Computed values

compound, symmetry, method, formation energy [eV per atom]
Na4Au2CS, "Amm2, No. 38", PET-OMAD-S (machine-learned potential), -0.12
lanthanum titanium aluminum oxide La3TiAl2O9, "Cmmm, No. 65", r2SCAN, -3.61